## bare TiN(100), reaction Mo(CO)6 → Mo(CO)5* + CO* at a full inhibitor layer of ethanol (bound by EtOH → C2H5O* + ½ H2; 6.7 per nm²), 1.78 nm² cell, gas at 10 Pa
transition-state theory on rev-vdW-DF2//r2SCAN+rVV10 results
remark: not checked against measurements; from a constrained structure, not a true saddle; its electronic state is in doubt; the product can fall back, so it assumes a further step that takes 1 s; with estimated vibrations
log10 of the net rate per site in s⁻¹ at 150 °C, for this reaction in the absence of competing ones: -23.9
log10 of the net rate per site in s⁻¹ at 250 °C, for this reaction in the absence of competing ones: -22.3
log10 of the net rate per site in s⁻¹ at 350 °C, for this reaction in the absence of competing ones: -21.2

## a-SiO2 with a surface OH coverage of 4.1 per nm², reaction O-H* + RuO4 → O-RuO3(OH)* at a full inhibitor layer of (dimethylamino)dimethyl(octyl)silane (bound by SiMe2(nOct)(NMe2) + H* → SiC10H23* + C2H7N; 2.8 per nm²), 1.45 nm² supercell
HSE06-D3(BJ)//r2SCAN+rVV10 results
remark: not checked against measurements; an unconfirmed saddle; one patch of a glass that a learned potential made; the slab has a lower form
TS energy relative to separated reactants: 1.52 eV
activation energy from the adsorbed state: 2.15 eV
change in transition-state energy due to the inhibitor (inhibited − uninhibited, most favorable site on each): 0.72 eV

## a-HfO2 with a surface OH coverage of 6.7 per nm², reaction [C6H6N]* + ZrCl4 → Cl* + [C6H6N]ZrCl3 at a full inhibitor layer of aniline (bound by aniline + OH* → C6H6N* + H2O; 4.2 per nm²), less one molecule per cell,, 1.19 nm² supercell
r2SCAN+rVV10 results
remark: not checked against measurements; from a constrained structure, not a true saddle; one patch of a glass that a learned potential made; the constraint may raise the top; the products lie above the transition state
TS energy relative to separated reactants: -0.32 eV

## pristine W(110), reaction Hf(OtBu)4 → C16H35HfO4* + H* (by C-H scission; Hf(OtBu)4 = tetrakis(tert-butoxo)hafnium) at a full inhibitor layer of butanethiol (bound by BuSH → C4H9S* + ½ H2; 6.1 per nm²), less one molecule per cell,, at a gas pressure of 10 Pa, in a 1.48 nm² simulation cell
transition-state theory on rev-vdW-DF2//r2SCAN+rVV10 results
remark: not checked against measurements; assumes that the H is carried off; the reference layer relaxed to a lower form; with estimated vibrations
log10 of the net rate per site in s⁻¹ at 150 °C, for this reaction in the absence of competing ones: -32.7
log10 of the net rate per site in s⁻¹ at 250 °C, for this reaction in the absence of competing ones: -27.9
log10 of the net rate per site in s⁻¹ at 350 °C, for this reaction in the absence of competing ones: -24.5